- perovskite SrTiO3 with 4 Ca for Sr in 8 formula units, one quasi-random cell, (001) film clamped to the lattice of LaNiO3, space group Pm, pseudocubic axes a ≤ b: DFT-PBEsol (remark: not checked against measurements; the perovskite cell's tilts and polarity may come from its cation order; for one orientation of the dopants) average inter-octahedral bond angle at the shared anions 160.0 degrees
- perovskite SrZrO3, stress-free, space group Pnma, pseudocubic axes a ≤ b ≤ c: r²SCAN+rVV10 (remark: not checked against measurements) average inter-octahedral bond angle at the shared anions 155.6 degrees, maximum deviation of the cell angles from 90° 0.4 degrees
- perovskite NdGaO3, stress-free, space group Pnma, pseudocubic axes a ≤ b ≤ c: DFT-PBEsol (remark: not checked against measurements) average inter-octahedral bond angle at the shared anions 152.4 degrees, maximum deviation of the cell angles from 90° 1.3 degrees
- 8-formula-unit CaTiO₃ perovskite supercell with 4 La substituted for Ca and 4 Al for Ti, space group P1, single quasi-random configuration, relaxed stress-free cell, referred to pseudocubic axes a ≤ b ≤ c: r²SCAN+rVV10 (remark: not checked against measurements; the perovskite cell's tilts and polarity may come from its cation order) average inter-octahedral bond angle at the shared anions 162.7 degrees, maximum deviation of the cell angles from 90° 0.2 degrees
- perovskite CaGeO3, stress-free, space group Pnma, pseudocubic axes a ≤ b ≤ c: DFT-PBEsol (remark: not checked against measurements) average inter-octahedral bond angle at the shared anions 155.5 degrees, maximum deviation of the cell angles from 90° 0.5 degrees
- CaHfO₃ perovskite, Pnma, cell relaxed at zero pressure, pseudocubic frame with a ≤ b ≤ c: DFT-PBEsol (remark: not checked against measurements) average inter-octahedral bond angle at the shared anions 145.7 degrees, maximum deviation of the cell angles from 90° 1.9 degrees
- perovskite SrTiO3 with 4 Ca for Sr in 8 formula units, one quasi-random cell, (111) film at 0% biaxial strain, space group P1, pseudocubic axes a ≤ b ≤ c: DFT (LDA) (remark: not checked against measurements; the perovskite cell's tilts and polarity may come from its cation order) average inter-octahedral bond angle at the shared anions 159.8 degrees, maximum deviation of the cell angles from 90° 0.3 degrees
- Ba₄Zr₃O₁₀ (Ruddlesden-Popper), stress-free I4/mmm crystal, undistorted RP cell directions, a no longer than b: r²SCAN+rVV10 (remark: not checked against measurements) average inter-octahedral bond angle at the shared anions 179.2 degrees